Calculated properties

| Compound | Symmetry | System | Functional | Longest distance from Ru to its first shell of neighbours [Å] | Strain normal to the (001) plane [%] |
|---|---|---|---|---|---|
| FeRu3Ga12 | Amm2 | +2.4% biaxial strain in the (001) plane | HSE06 | 2.940 | -1.280 |
| Pt2Ni2CuRu3 | Fmmm | +2% biaxial strain parallel to (001) | PBEsol | 2.653 | -2.311 |